Fe2Al3 (P-3m1, no. 164)
functional: HSE06
remark: not the ground state
near-Fermi-level density of states (DOS, window half-width ≈ 0.2 eV): 0.188 states/eV per atom
spin polarization near EF: -14.35 %
max. atomic spin moment ms: 2.730 μB

GeBi2Te4 (R-3m, no. 166), -1.5% uniaxial strain along [0001]
functional: r²SCAN+rVV10
strain energy Es: 0.732 meV/atom
uniaxial stress (+ tensile, − compressive): -0.482 GPa

CaCd2Zn2Te5 (R3m, no. 160), +1.5% uniaxial strain along [0001]
functional: r2SCAN
remark: without LO-TO splitting
ω_max(Γ): 229 cm^-1

TiTa2Mo (P4/mmm)
functional: PBEsol
orientation-averaged ρλ product: 5.545 10⁻¹⁶ Ω m²
product of resistivity and electron mean free path in the ab plane: 5.029 10⁻¹⁶ Ω m²
ρ0 × λ (∥ c): 6.974 10⁻¹⁶ Ω m²
ν (Hill average): 0.408
aggregate compressional wave velocity VP: 4.320 km/s
isotropic aggregate VS: 1.706 km/s

Cs2SeI4 (I4/mmm, no. 139)
functional: r2SCAN
softest optical mode frequency at q = 0 (negative if unstable): 15.41 cm^-1
one-third of the trace of the high-frequency dielectric tensor: 3.571
isotropically averaged refractive index n(λ → ∞): 1.890

Ti6InSn2 (P-62m, no. 189)
functional: r²SCAN+SOC
near-Fermi-level density of states (DOS, window half-width ≈ 0.2 eV): 0.757 states/eV per atom

Mg4Pt3AuGa2 (C2, no. 5)
functional: optB88-vdW
theoretical energy gap: 0.00 eV

BaLiIn3 (I-4m2, no. 119)
functional: PBEsol
volumetric mass density: 5.822 g/cm3
mean nearest-neighbor separation: 3.035 Å
lattice parameter a: 4.778 Å
unit-cell edge length c: 12.21 Å
average distance from the Li site to its 4 nearest neighbors: 2.887 Å